Simulation summary

We ran PBEsol ΔSCF on r2SCAN+rVV10 geometries on a surface Zr atom (bonded to 4 O, and to Cl of the adsorbate; 0.9 Å below the adsorbate-free surface's top heavy atom) beside reacted SiMe3Cl (split into C3H9Si (on O) and Cl (on Zr)) on clean (001)-oriented monoclinic ZrO2 surface (adsorption density 0.93 nm⁻²) (remark: its lab check passed, but had no case like this; the surface is metastable, as it has a lower form; its calibration, in a metal, may not carry over; other products may be lower; less sure for a transition metal in a compound) and found that its core-level Zr 3d5/2 binding energy (from the vacuum level of the adsorbate-free surface, calibrated to one measured line) is 186.87 eV.